First-principles data

formula & space group & case & functional & density of states within about 0.4 eV of the Fermi level [states/eV per atom] \\
\hline
AlCuAgSc & F-43m & neutral antisite Ag on the Al sublattice, 32-atom cell & MS-B86bl & 0.428 \\